{"formula": "a-InGaZnO4 at a low density of 4.75 g/cm³", "case": "O atom (bonded to 1 Ga and 2 Zn at 1.82 to 1.98 Å), defect-free, quenched sample 3", "xc": "r2SCAN", "remark": "such values missed their lab check; a learned potential made the glass; the sign means little, as η is near 1", "¹⁷O C_Q [MHz]": -3.74, "asymmetry parameter η of the electric field gradient tensor": 0.93}